Simulation summary

We ran harmonic transition-state theory on RPBE//rev-vdW-DF2 on the reaction Mo((CH3)3CN)2Cl2* → Mo((CH3)3CN)2Cl* + Cl* on Mo(110) precovered with 11.4 O per nm² (1.75 nm² cell) (remark: the layer has a lower arrangement that the search missed; the barrier may be too high, as the path starts above the reactants' lowest state; the layer rearranges into a higher form than its reference, and a lower one may exist; may be too fast, as any rise to the separated fragments isn't counted) and found that its log10 of the reaction probability per collision from the gas (300 °C, if the layer doesn't block it) is -32.2.